Simulation summary

Compound, Theory, Remark, Result
FeB4/Si (111) metal-semiconductor junction, r2SCAN with HSE06 band edges, this method failed its lab check, barrier height Φ_Bn 0.50 eV; barrier height Φ_Bp 0.62 eV
tetragonal MgF2 (101) with a monoclinic ZnSiO3 (100) overlayer, r2SCAN+rVV10 with HSE06 band edges, -, VBO (film − the substrate) 1.48 eV; CBO (film − the substrate) -2.61 eV